Crystal	Case	Functional	Remark	Total energy relative to the ferroelectric orthorhombic phase (Pca21) [meV per formula unit]
tetragonal (P42/nmc) HfO2 with uncompensated O vacancies on 6.25% of the O sites	relaxed lattice, Hf32O60 simulation cell	DFT (PBEsol)	the same calculation in r2SCAN+rVV10 missed its lab check; the tetragonal cell is distorted, and is tetragonal only on average	52.1